Formula  Symmetry  Method  Shortest Ta nearest-neighbour distance [angstrom]  Largest Ta–ligand distance in the first coordination shell [angstrom]
Hf3TaS2Te5Se  Pm  r2SCAN+D3(BJ)  2.594  2.832
TaW2S6  #8  r2SCAN+D3(BJ)  2.436  2.467
Ta2SnO6  #15  HSE06  1.865  2.144
HfZrTa4Mo2C6  #6  r²SCAN  2.164  2.206
HfTa4C3N  Cm  r²SCAN  2.124  2.257
Ta2Nb2CN3  Cm  r²SCAN  2.198  2.235
Sn2Ta2O7  #12  r²SCAN  1.887  1.944